Calculated properties

## monoclinic Au2In2SnBi [Cm]
DFT-PBEsol results
volume: 24.8 Å³ per atom